We ran RPBE ΔSCF on r²SCAN+rVV10 geometries on a surface W atom (bonded to H and 10 W; level with the adsorbate-free surface's top heavy atom; one of 4 alike) beside reacted H2S (split into S (on W) and 2 × H (on W)) on bare W(110) (coverage 0.88 per nm²) (remark: its lab check passed, but had no case like this; other products may be lower) and found that its W 4f7/2 binding energy (referenced to the Fermi level, calibrated to one measured line) is 31.20 eV and its EB(W 4f7/2) − EB(substrate W 4f7/2) is -0.19 eV.